Calculated properties

aluminum nitride, Co interstitial (Co_i), charge +1, 2 unpaired electrons, no free-carrier scattering, 1e20 defects/cm³, averaged over directions by r2SCAN + T-matrix and Boltzmann transport (remark: this method missed its lab check on dopants that give free carriers; the defect's scattering is probably a little low; leaves out scattering by the defect's spin or reorientation) -> lattice contribution to the thermal conductivity at 200 K 230 W/m-K, lattice contribution to the thermal conductivity at 400 K 120 W/m-K, lattice contribution to the thermal conductivity at 600 K 84.7 W/m-K
zinc-blende GeSi [F-43m], O replacing Ge (O_Ge), ordered model, charge -1, 1 unpaired electron, O relaxed off the site, like an interstitial beside a vacancy, no free-carrier scattering, 1e20 defects/cm³ by r2SCAN + T-matrix and Boltzmann transport (remark: this method missed its lab check on dopants that give free carriers; leaves out scattering by the defect's spin or reorientation; the real, disordered material conducts heat much less well) -> lattice contribution to the thermal conductivity at 200 K 44.7 W/m-K, lattice contribution to the thermal conductivity at 400 K 27.5 W/m-K, lattice contribution to the thermal conductivity at 600 K 21.5 W/m-K
c-boron phosphide, H replacing P (H_P), charge +2, H relaxed off the site, no free-carrier scattering, 1e20 defects/cm³ by PBEsol (partly with r2SCAN force constants) + T-matrix and Boltzmann transport (remark: the same calculation in r2SCAN missed its lab check on dopants that give free carriers; from a small supercell, whose images affect the defect strongly) -> lattice contribution to the thermal conductivity at 200 K 197 W/m-K, lattice contribution to the thermal conductivity at 400 K 101 W/m-K, lattice contribution to the thermal conductivity at 600 K 75.6 W/m-K
corundum-type gallium(III) oxide, Ni interstitial (Ni_i), charge +2, 2 unpaired electrons, no free-carrier scattering, 1e20 defects/cm³, averaged over directions by r2SCAN + T-matrix and Boltzmann transport (remark: this method missed its lab check on dopants that give free carriers; the defect's scattering is probably a little low; leaves out scattering by the defect's spin or reorientation) -> lattice contribution to the thermal conductivity at 200 K 20.6 W/m-K, lattice contribution to the thermal conductivity at 400 K 10.1 W/m-K, lattice contribution to the thermal conductivity at 600 K 6.90 W/m-K
3C-silicon carbide [F-43m], Cu replacing Si (Cu_Si), charge -1, 2 unpaired electrons, no free-carrier scattering, 1e20 defects/cm³ by HSE06 (partly with r2SCAN force constants) + T-matrix and Boltzmann transport (remark: the same calculation in r2SCAN missed its lab check on dopants that give free carriers; the defect's scattering is probably a little low; leaves out scattering by the defect's spin or reorientation; may not be converged in the phonon mesh; rough, as its electronic state depends on the k-points) -> lattice contribution to the thermal conductivity at 200 K 178 W/m-K, lattice contribution to the thermal conductivity at 400 K 126 W/m-K, lattice contribution to the thermal conductivity at 600 K 97.8 W/m-K
corundum (aluminum oxide), Fe interstitial (Fe_i), neutral, 2 unpaired electrons, 1e20 defects/cm³, averaged over directions by PBEsol (partly with r2SCAN force constants) + T-matrix and Boltzmann transport (remark: the same calculation in r2SCAN missed its lab check; leaves out scattering by the defect's spin or reorientation; may not be converged in the phonon mesh) -> lattice contribution to the thermal conductivity at 200 K 36.7 W/m-K, lattice contribution to the thermal conductivity at 400 K 18.7 W/m-K, lattice contribution to the thermal conductivity at 600 K 13.1 W/m-K